First-principles data

Compound, Symmetry, Case, Functional, Remark, Result
NiCu6Zn, P4/mmm, "neutral Zn vacancy, 32-atom cell", vdW-DF3-opt1, -, electronic density of states near the Fermi level (within about 0.4 eV) 0.390 states/eV per atom
PbSbO2Cl, Cmcm, -, AM05, -, E_f -1.26 eV atom⁻¹
Pt2B, P63/mmc, "Be substituting for Pt, 1 in 16", DFT-r2SCAN, -, substitution energy E_sub -0.02 eV
Al2La8Ge, C2/m, "(001) face, 20.1 Å film", HISS, -, E_vac − EF 2.71 eV
Al8GaIn3As12, Cm, -, PBEsol+D3(BJ), doubtful: it includes the strain energy of another functional's geometry, E_f -0.31 eV atom⁻¹
AlCuPtIr, F-43m, "Au substituting for Pt, 1 in 8", DFT-r2SCAN, -, electronic density of states near the Fermi level (within about 0.4 eV) 0.338 states/eV per atom
Pt3Hf2CdMg, Pm, -, DFT-PBEsol, doubtful: it relaxed to a cell whose proportions differ from the given one's by over 8%, E_f -0.78 eV atom⁻¹
VTeSe4, C2/m, "2D sheet, 4 layers", PBEsol+DMFT, -, largest persistent d-electron local moment in the paramagnet 1.476 Bohr magnetons; largest instantaneous d-shell magnetic moment 2.206 Bohr magnetons; mass enhancement factor 2.625
Sn2AuPd8, C2/m, "(100) face, 13.3 Å film", DFT-HSE06, doubtful: it includes the strain energy of another functional's geometry, surface energy 1.36 J/m²
AgAu2, I41/amd, "neutral Ag-on-Au antisite (next to 4 Ag and 8 Au), 24-atom cell", DFT-HSE06, doubtful, electronic density of states near the Fermi level (within about 0.4 eV) 0.257 states/eV per atom
Ti5MoZn4, P4/mmm, "(110) surface, 8.9 Å film", HISS, -, calculated bandgap 0.00 eV
Sn2Pb3S4Se, I4mm, "(110) face, 11.7 Å film", DFT-PBEsol, -, conduction band minimum below the vacuum level 3.37 eV
Al4Te3SSe2, Cm, -, PET-MAD-S 1.6 (machine-learned potential), -, atomic volume 31.8 Å³ per atom
IrNbSr, P4/nmm, "(100) face, 9.1 Å film", r2SCAN+D3(BJ), -, surface energy 1.62 J/m²
MnLiPO4, Cmcm, "neutral P vacancy, 28-atom cell", DD-r2SCANH, not the ground state, net μ_spin per cell 15 Bohr magnetons; maximum spin magnetic moment on a single atom 3.908 Bohr magnetons
ZnAg6Ca2, P-3m1, "Cu substituting for Ag, 1 in 18", DFT-PBEsol, -, substitution energy E_sub 0.31 eV
Rb2HOCl, P21/m, "(010) surface, 8.8 Å film", DFT-PBEsol, -, surface energy 0.22 J/m²
monoclinic wolframite-type WCuO4, P2/c, "(010) face, 16.6 Å film", DFT-HSE06, not the ground state; doubtful: two programs disagree under PBEsol, maximum spin magnetic moment on a single atom 0.813 Bohr magnetons
LuLi3Br6, C2, "neutral interstitial O, 50-atom cell, from the pure elements", rev-vdW-DF2, doubtful: it includes the strain energy of another functional's geometry, ΔEf -0.15 eV
Ge14Sb2Se19, P1, close pair, HISS, doubtful: it includes the strain energy of another functional's geometry, pair association energy (negative favors association) -1.271 eV
Co5Ru4, I4/mmm, -, DFT-PBEsol, -, E_f 0.15 eV atom⁻¹
MnInF3, Ama2, -, HSEsol, not the ground state, magnetic moment 1.00 Bohr magnetons per atom
MoNb4HfN6, R3, -, DFT-PBEsol, -, C33 645.6 GPa; C44 208.6 GPa; ν_VRH 0.247
VS2H, R3m, -, r2SCAN+D3(BJ), -, median optical transition energy E_med 3.820 eV
Cu9Ag, C2/m, "(010) face, 7.2 Å film", optPBE-vdW, doubtful: it includes the strain energy of another functional's geometry, surface energy 1.40 J/m²
AlGa2Sb3, P63mc, "(10-10) face, 11.2 Å film", HISS+SOC, doubtful: it includes the strain energy of another functional's geometry, surface energy 0.55 J/m²
LaVOSe2, C2/m, "(010) surface, 7.8 Å film", DFT-r2SCAN, -, magnetic moment 0.40 Bohr magnetons per atom
In3Se, R-3m, "P substituting for Se, 1 in 7", DFT-r2SCAN, -, lattice parameter a 3.987 Å; cell parameter along the c axis 23.03 Å; avg. dopant–NN distance (6 neighbors) 2.751 Å; relative variation of the volume per atom -1.303 %
AuAsO3, C2/m, "(100) face, 9.7 Å film", r2SCAN+rVV10, doubtful: it includes the strain energy of another functional's geometry, surface energy 0.85 J/m²
Sb2Se2Te, R3m, "Cl substituting for Se (6-fold site), 1 in 14", PET-OMat-S+D3(BJ) (machine-learned potential), -, substitution energy E_sub -0.70 eV
AuCoO2, R-3m, "(11-20) surface, 10.0 Å film", HSE12s, -, ionization potential (IP) 4.75 eV
FeMn4Ti5, P4/mmm, -, BEEF-vdW, -, magnetic moment 0.28 Bohr magnetons per atom